Calculated properties

1. LaPdInGa₂ (space group #44): BEEF-vdW near-Fermi-level density of states (DOS, window half-width ≈ 0.2 eV) 0.501 states/eV per atom
2. Ru₄NiAl₅ (space group #12), +3% uniaxial strain along [010]: r2SCAN+rVV10 near-Fermi-level density of states (DOS, window half-width ≈ 0.2 eV) 0.441 states/eV per atom, strain energy 11.22 meV per atom, longitudinal stress in uniaxial tension (+) or compression (−) 9.218 GPa